Task: estimate the HSE06 ΔSCF on r2SCAN+rVV10 geometries result for an I atom (bonded to Hf) of intact adsorbed HfI4 on pristine (101) facet of anatase TiO2 (coverage = 0.86/nm2) (remark: not checked against measurements).
Answer: core-level I 3d5/2 binding-energy shift (relative to I bonded to Hf in gaseous HfI4) -2.64 eV

Q: What does DD-RSH-CAM give for Nb replacing Ga (Nb_{Ga}) in CuAu-I GaAlAs2 (alloy with ordered site occupancies) (remark: less sure for a partly filled d or f shell; a charge may not be stable)?
A: The transition level above valence band (+2/+1) is 0.02 eV and the transition level below conduction band (+2/+1) is 1.99 eV.

Task: estimate the LAK ΔSCF on r2SCAN geometries result for an In atom (with a share of the trapped electrons; neighbours O at 2.07, 2.14 and 2.18 Å; nearest metal In at 2.84 Å; 3.03 Å from the defect) at interstitial H (charge -1; as a hydroxyl; nearest metals Ga at 2.3 Å, Ga at 2.3 Å, Zn at 2.8 Å, Zn at 3.0 Å and In at 3.0 Å) in In-Ga-Zn oxide (amorphous, 1:2:1 metal atomic ratio) (remark: not checked against measurements; a learned potential made the glass; metals trap two of the electrons, and in HSE06 such forms are almost never as stable as charge +1; includes a lasting rearrangement of the glass; without the cell's charged background, about 0.2 eV higher per unit of positive charge).
Answer: core-level In 3d binding-energy shift (relative to its element's mean in the defect-free film) -0.59 eV

Task: estimate the HSE06-D3(BJ)//r2SCAN+rVV10 result for the reaction O-H* + TiCl4 → O-TiCl3* + HCl (first ligand exchange) on monoclinic ZrO2(-111) hydroxylated to 2.3 terminal OH/nm² and 2.3 bridging OH/nm², with 2.3 H2O/nm² (cell area 1.33 nm²) (remark: not checked against measurements; includes a rearrangement of the surface; other bonds change too).
Answer: adsorption energy before reaction (negative if bound) -2.44 eV

Q: What does HSE06 on r2SCAN geometries give for an In atom (bonded to 6 O; 3.01 Å from the defect) at interstitial H (charge +1; as a hydroxyl; nearest metals Zn at 2.5 Å, In at 2.8 Å, In at 2.9 Å, In at 3.0 Å and In at 3.0 Å) in In-Ga-Zn oxide (amorphous, 10:1:1 metal atomic ratio) (remark: such values missed their lab check, which had only other elements; a learned potential made the glass; the structure isn't a minimum in HSE06; includes a lasting rearrangement of the glass)?
A: The quadrupole coupling C_Q of ¹¹⁵In is -179 MHz.

Task: estimate the hybrid DFT (HSE06) result for a complex of an interstitial H atom and O replacing As (H_{i}–O_{As}) in zinc-blende gallium arsenide [No. 216] (charge +1, spin 1/2, about Cs symmetry, nucleus: As with 4 Ga at 2.45 to 2.46 Å, 2.45 Å from the atom with the most spin) (remark: this charge is never the stable one; the isotropic part lacks core polarization; in a test radical the isotropic part was over 25% off the all-electron value).
Answer: principal ⁷⁵As hyperfine value (smallest in size) 33.2 MHz, principal ⁷⁵As hyperfine value (middle in size) 37.1 MHz and principal ⁷⁵As hyperfine value (largest in size) 77.3 MHz

Task: estimate the rev-vdW-DF2 result for the band of the O-H stretch of hydrogen-bonded OH bonded to Si (the lower in wavenumber of 2 such; one mode per cell) at the reacting site after the step O-SiMe3* + SiH(NMe2)3 → O-SiH(NMe2)2* + SiMe3(NMe2) (earlier: SiMe3(NMe2) binds at O-H and loses NMe2 as HNMe2) on α-cristobalite SiO2(101) slab bearing 4.9 single silanols (≡Si-OH) per square nanometer of surface (1.6 nm² surface cell) (remark: not checked against measurements; the product may have lower forms).
Answer: infrared intensity (per cell, field normal to the surface) 790 km/mol

Task: estimate the DFT (r2SCAN) result for an O atom (bonded to 2 Ga and 2 Zn; 2.83 Å from the defect) at an O vacancy (charge +2; the missing O was bonded to 1 Ga and 2 Zn; nearest metals Zn at 2.3 Å, Zn at 2.4 Å, Zn at 2.9 Å, Ga at 3.0 Å and Ga at 3.1 Å) in In-Ga-Zn oxide (amorphous, 1:3:6 metal atomic ratio) (remark: such values missed their lab check; a learned potential made the glass; includes a lasting rearrangement of the glass; the sign means little, as η is near 1).
Answer: quadrupole coupling C_Q of ¹⁷O 4.54 MHz and field-gradient asymmetry η 0.90